{"formula": "P-4m2 AlInAs2(001) [zincblende (100)] on R3m GeTe(11-20)", "xc": "r2SCAN+rVV10 with HSE06 band edges", "remark": "this method missed its lab check", "CBO (AlInAs2 relative to GeTe) [eV]": -0.12}
{"formula": "B12CaH12", "sg": "C2/c", "case": "calculated at 300 K", "xc": "r²SCAN", "frequency at which the normalised accumulated lattice thermal conductivity for 100 nm crystallites reaches 50% [1/cm]": 75, "frequency at which the normalised accumulated lattice thermal conductivity for 100 nm crystallites reaches 90% [1/cm]": 176}
{"formula": "cubic antiperovskite Ca3OSn", "case": "Cl(O) defect, growth conditions giving the lowest defect formation energy", "xc": "r2SCAN with HSE06 band edges", "remark": "further charges may be stable", "defect formation energy of the +1 charge state for EF at the valence band edge [eV]": 0.88, "defect formation energy of the 0 charge state for EF at the valence band edge [eV]": 1.25}
{"formula": "orthorhombic Ba2In2O5", "case": "Cr(In) defect, at (0.25, 0.56, 0.03) on the 4b Wyckoff position", "xc": "r2SCAN with HSE06 band edges", "remark": "further charges may be stable", "triple donor level (2+/3+) above Ev [eV]": 0.26}